Simulation summary

compound & system & theory & remark & result \\
\hline
(110)-oriented silicon with hydrogen surface termination outside the reaction site & band of the Ge-Si stretch of SiH bonded to two Cl and Ge (mixed with the skeletal bend at SiH bonded to two Cl and Ge; one mode per cell) at the reacting site after the step SiH2Cl2(g) → SiHCl2* + H* (at two bonded surface atoms (bare Ge and bare Ge)), 1.3 nm² per periodic cell & r2SCAN+rVV10 & not checked against measurements; this method's intensities are noisy on Si and Ge, and weak ones by twofold or more; the product may have lower forms & infrared intensity (per cell, field normal to the surface) 0.0 km/mol \\
S-Al$_{2}$CuMg & relaxed using the r2SCAN functional, a the shortest axis and b the longest & HSE06 & - & ballistic conductance per area (across the (111) plane) 0.651 ×10¹⁵ S/m² \\
a-InGaZnO (In:Ga:Zn = 4:2:3) with one O atom replaced by F & in place of an O atom that had three In nearest neighbors at 2.07, 2.10 and 2.17 Å & HSE06 (relaxed in HSE06) & a learned potential made the glass; not checked against measurements; one site in one model & reaction energy of filling the O vacancy (negative if favourable) (from ½F2, charge 0 when empty and +1 when filled, Fermi level at the conduction band minimum) -4.21 eV; reaction energy of filling the O vacancy (negative if favourable) (from ½F2, charge +2 when empty and +1 when filled, Fermi level at the conduction band minimum) -4.10 eV \\
a-WO$_{3}$ with 4.1 OH/nm² (W native oxide model) & inhibitor layer of butanethiol (bound by BuSH + OH* → C4H9S* + H2O), inhibitor coverage 0.7 nm⁻² (molecules), 1.46 nm² cell & r2SCAN+rVV10 & one patch of a glass that a learned potential made; this layer may not form & mean length of the S-W bonds to the surface 2.39 Å; mean Bader charge of a molecule's largest adsorbed fragment -0.29 e; change in the cell's dipole moment from the uninhibited surface (positive if its positive end points outward) 0.15 e Å \\